compound, symmetry, functional, "energy of mixing ΔE_mix (reference states: Ta3CN2 and Nb3CN2, both in space group Amm2) [meV/atom]"
CN2NbTa2, Amm2, PBE, -12.29